{"formula": "Hf3SiC2", "sg": "P6_3/mmc", "xc": "r2SCAN", "states at Fermi level with spin-orbit coupling [per eV per atom]": 0.26, "cohesive energy with spin-orbit coupling [eV/atom]": 7.28}
{"formula": "ScAu6In", "sg": "C2/m", "xc": "r2SCAN", "states at Fermi level with spin-orbit coupling [per eV per atom]": 0.33}